- one manganese atom on an unsupported 1H-MoSe2 monolayer with two neighbouring columns of selenium removed: rev-vdW-DF2 on r2SCAN+rVV10 geometries (remark: not checked against measurements; the path didn't fully converge; assumes that the spin changes freely; leaving the opening costs more) barrier to pass through the sheet from its deepest site 0.59 eV
- one Ti atom on a free-standing pristine MoSe2 monolayer with the trigonal prismatic 1H structure: r2SCAN+rVV10 (remark: not checked against measurements; the saddle is unconfirmed; the highest hop lies on one face, not in the crossing; assumes that the spin changes freely; a lower state that displaces an atom of the sheet isn't counted) barrier to pass through the sheet from its deepest site 1.05 eV
- Zn adatom on free-standing 1H-MoTe2 monolayer with a Mo monovacancy: RPBE on r2SCAN+rVV10 geometries (remark: not checked against measurements) barrier to pass through the sheet from its deepest site 1.33 eV
- V single atom on a free-standing 1H-MoTe2 monolayer with a single O-for-Te substitution in the top Te layer: RPBE on r2SCAN+rVV10 geometries (remark: not checked against measurements) barrier to pass through the sheet from its deepest site 2.41 eV
- Ru adatom on suspended graphene with a 5-7 tilt grain boundary (misorientation angle 21.8°): rev-vdW-DF2 on r2SCAN+rVV10 geometries (remark: not checked against measurements) barrier to pass through the sheet from its deepest site 4.25 eV
- one Mn atom on free-standing monolayer InSe with one Se vacancy in the upper face: r2SCAN+rVV10 (remark: not checked against measurements; assumes that the spin changes freely; leaving the opening costs more) barrier to pass through the sheet from its deepest site 1.34 eV
- Re single atom on a free-standing 1H-WS2 monolayer with a single O-for-S substitution in the top S layer: rev-vdW-DF2 on r2SCAN+rVV10 geometries (remark: not checked against measurements; assumes that the spin changes freely; a lower state that displaces an atom of the sheet isn't counted) barrier to pass through the sheet from its deepest site 3.59 eV
- Sb adatom on free-standing 1H-MoTe2 monolayer with a Mo monovacancy: rev-vdW-DF2 on r2SCAN+rVV10 geometries (remark: not checked against measurements; leaving the opening costs more) barrier to pass through the sheet from its deepest site 2.09 eV
- 1T-HfS2 monolayer, free-standing, with adjacent upper-face and lower-face S vacancies at minimum separation and one Hf atom: r2SCAN+rVV10 (remark: not checked against measurements; assumes that the spin changes freely; a site away from the opening is lower) barrier to pass through the sheet from its deepest site 1.96 eV
- Re adatom on free-standing 1H-MoTe2 monolayer with a Mo monovacancy: HSE06+rVV10 on r2SCAN+rVV10 geometries (remark: not checked against measurements; leaving the opening costs more) barrier to pass through the sheet from its deepest site 6.87 eV
- 1T-PtSe2 monolayer, free-standing, with adjacent upper-face and lower-face Se vacancies at minimum separation and one Zr atom: HSE06+rVV10 on r2SCAN+rVV10 geometries (remark: not checked against measurements; may not be converged; assumes that the spin changes freely; leaving the opening costs more; at its deepest site the atom has taken the place of one Pt, which it pushed off; a lower state that displaces an atom of the sheet isn't counted) barrier to pass through the sheet from its deepest site 1.13 eV